DFT results

Task: estimate the r2SCAN+DMFT at 600 K with J = 0.85 eV and a fixed double counting result for VPt3 [P63/mmc] (j: 0.85, double counting: fixed, bands: r2scan, kelvin: 600) (remark: with mostly assumed scattering).
Answer: paramagnet's electronic thermal conductivity at 600 K by DMFT 24.9 W/(m K)